Computed values

Fm-3m CaO(100) on P4/nmm LaOF(100) was studied in r²SCAN+rVV10 with HSE06 band edges, where its valence band offset Ev(film) − Ev(substrate) equals 0.579 eV and its conduction band offset Ec(film) − Ec(substrate) equals -0.503 eV. Within r²SCAN+rVV10 with HSE06 band edges, a hexagonal BeO(0001)A/rhombohedral Al2O3(01-12) junction is found to have a valence band offset Ev(film) − Ev(substrate) of -0.120 eV and a conduction band offset Ec(film) − Ec(substrate) of 1.28 eV. P63/mmc GaS(0001) on Fm-3m HfO2(111) was studied in r²SCAN+rVV10 with HSE06 band edges, where its valence band offset Ev(film) − Ev(substrate) equals 1.22 eV and its conduction band offset Ec(film) − Ec(substrate) equals -1.93 eV. a rock-salt MgO(100)/cubic HfPdSn(100) junction was studied in r²SCAN+rVV10 with HSE06 band edges, where its valence band offset Ev(film) − Ev(substrate) equals -2.89 eV and its conduction band offset Ec(film) − Ec(substrate) equals 3.22 eV. Within r²SCAN+rVV10 with HSE06 band edges, Fm-3m CaTe(100) on C2/m Al2O3(100) is found to have a valence band offset Ev(film) − Ev(substrate) of 3.56 eV and a conduction band offset Ec(film) − Ec(substrate) of -1.06 eV. Within r²SCAN+rVV10 with HSE06 band edges, a triclinic In4Sn3O12(001)/hexagonal LaBr3(10-10) junction is found to have a valence band offset Ev(film) − Ev(substrate) of -1.40 eV and a conduction band offset Ec(film) − Ec(substrate) of -3.03 eV. a hexagonal Si3N4(10-10)/tetragonal BaTe3(100) junction was studied in r²SCAN+rVV10 with HSE06 band edges, where its valence band offset Ev(film) − Ev(substrate) equals -1.83 eV and its conduction band offset Ec(film) − Ec(substrate) equals 2.58 eV. Within r²SCAN+rVV10 with HSE06 band edges, a cubic CsH(100)/cubic Sc2O3(100) junction is found to have a valence band offset Ev(film) − Ev(substrate) of 1.24 eV and a conduction band offset Ec(film) − Ec(substrate) of -1.23 eV. C2/m Ga2O3(100) on R-3m CuGaO2(01-12) was studied in r²SCAN+rVV10 with HSE06 band edges, where its valence band offset Ev(film) − Ev(substrate) equals -2.57 eV and its conduction band offset Ec(film) − Ec(substrate) equals -0.841 eV. a cubic K2SiF6(111)/palmierite-type Ba3P2O8(0001) junction was studied in r²SCAN+rVV10 with HSE06 band edges, where its valence band offset Ev(film) − Ev(substrate) equals -3.54 eV and its conduction band offset Ec(film) − Ec(substrate) equals -0.397 eV. Within r²SCAN+rVV10 with HSE06 band edges, a cubic BaZrO3(110)/δ-UO3(110) junction, lattice match 2 is found to have a valence band offset Ev(film) − Ev(substrate) of -0.411 eV and a conduction band offset Ec(film) − Ec(substrate) of 1.93 eV. R-3m NaTlO2(10-14) on Amm2 BaTiO3(010) was studied in r²SCAN+rVV10 with HSE06 band edges, where its valence band offset Ev(film) − Ev(substrate) equals -0.457 eV and its conduction band offset Ec(film) − Ec(substrate) equals -2.15 eV. an orthorhombic Cs2S3(010)/perovskite CaSnO3(010) junction was studied in r²SCAN+rVV10 with HSE06 band edges, where its valence band offset Ev(film) − Ev(substrate) equals 1.47 eV and its conduction band offset Ec(film) − Ec(substrate) equals -0.319 eV. Within r²SCAN+rVV10 with HSE06 band edges, a cubic NaF(100)/cubic FeSi(100) junction is found to have a valence band offset Ev(film) − Ev(substrate) of -5.19 eV and a conduction band offset Ec(film) − Ec(substrate) of 2.19 eV. P63/mmc MoS2(0001) on R-3c Al2O3(0001) was studied in r²SCAN+rVV10 with HSE06 band edges, where its valence band offset Ev(film) − Ev(substrate) equals 1.37 eV and its conduction band offset Ec(film) − Ec(substrate) equals -5.38 eV. Within r²SCAN+rVV10 with HSE06 band edges, a γ-Li3PO4(100)/hexagonal AlN(10-10) junction is found to have a valence band offset Ev(film) − Ev(substrate) of -3.19 eV and a conduction band offset Ec(film) − Ec(substrate) of -0.866 eV. Within r²SCAN+rVV10 with HSE06 band edges, C2/m HgCdO2(11-1) on P21/m Zn3Mo2O9(001) is found to have a valence band offset Ev(film) − Ev(substrate) of 0.377 eV and a conduction band offset Ec(film) − Ec(substrate) of -2.18 eV. Within r²SCAN+rVV10 with HSE06 band edges, a cubic Na2Se(110)/monoclinic As2Se3(010) junction, lattice match 2 is found to have a valence band offset Ev(film) − Ev(substrate) of -0.326 eV and a conduction band offset Ec(film) − Ec(substrate) of 0.656 eV. a rock-salt LiI(100)/stannite Cu2CdSnTe4(001) junction was studied in r²SCAN+rVV10 with HSE06 band edges, where its valence band offset Ev(film) − Ev(substrate) equals -1.70 eV and its conduction band offset Ec(film) − Ec(substrate) equals 2.75 eV. Within r²SCAN+rVV10 with HSE06 band edges, an orthorhombic Zn2SnO4(001) [spinel (100)]/cubic PbS(100) junction is found to have a valence band offset Ev(film) − Ev(substrate) of -2.21 eV and a conduction band offset Ec(film) − Ec(substrate) of 0.159 eV. a rhombohedral ZnSnO3(11-20)/rhombohedral LiTaO3(11-20) junction was studied in r²SCAN+rVV10 with HSE06 band edges, where its valence band offset Ev(film) − Ev(substrate) equals 0.311 eV and its conduction band offset Ec(film) − Ec(substrate) equals -1.79 eV. Within r²SCAN+rVV10 with HSE06 band edges, a rhombohedral Al4C3(0001)/cubic GeTe(100) junction is found to have a valence band offset Ev(film) − Ev(substrate) of -0.929 eV and a conduction band offset Ec(film) − Ec(substrate) of 0.933 eV. Within r²SCAN+rVV10 with HSE06 band edges, Aea2 Si2CN4(100) on Fm-3m HfO2(110) is found to have a valence band offset Ev(film) − Ev(substrate) of 0.744 eV and a conduction band offset Ec(film) − Ec(substrate) of 1.08 eV. Within r²SCAN+rVV10 with HSE06 band edges, a cubic SrTiO3(100)/rock-salt LiF(100) junction is found to have a valence band offset Ev(film) − Ev(substrate) of 2.74 eV and a conduction band offset Ec(film) − Ec(substrate) of -5.77 eV.